First-principles data

Si(110) with one H on each top Si atom versus amorphous SiO2 with 4.1 OH per nm², initial uptake of GeCl4 with no inhibitor, precursor at 10 Pa / transition-state theory on r2SCAN+rVV10 (no better than guessing on published processes) (remark: this method missed its lab check on sticking probabilities; first steps on ideal surfaces, not a film's selectivity; one patch of a glass that a learned potential made; the limits are for a further step that takes 1 s or no time; the reference surface relaxed to a lower form; the slab has a lower form; this approach missed its lab check on selectivity; uptake on SiO2 may be too high) / lower limit of log10 of the uptake rate on H-terminated Si(110) over that on SiO2 (400 °C): -12.4 / lower limit of log10 of the uptake rate on H-terminated Si(110) over that on SiO2 (500 °C): -10.7 / lower limit of log10 of the uptake rate on H-terminated Si(110) over that on SiO2 (600 °C): -9.4 / upper limit of log10 of the uptake rate on H-terminated Si(110) over that on SiO2 (400 °C): -7.9 / upper limit of log10 of the uptake rate on H-terminated Si(110) over that on SiO2 (500 °C): -6.8 / upper limit of log10 of the uptake rate on H-terminated Si(110) over that on SiO2 (600 °C): -5.9